| crystal | space group | method | remark | result |
|---|---|---|---|---|
| (0001) Pd2Ta5Mo2N6 surface | #156 | r2SCAN | on the second side of (0001), with the saddle 0.08 eV below the gas | barrier to splitting gaseous H2 in r2SCAN 0 eV |
| PbSn9O20 | #65 | HSE06 | - | theoretical band gap 2.41 eV |
| MgCo2Al6O12 | I41/amd | r2SCAN+U | - | largest atomic moment 2.49 μB; magnetisation 0.00 T; lead of parallel spins over the best other order -7 meV per magnetic atom |
| CuNiTe2 | #164 | r2SCAN | - | net magnetic moment 0.00 μB per atom |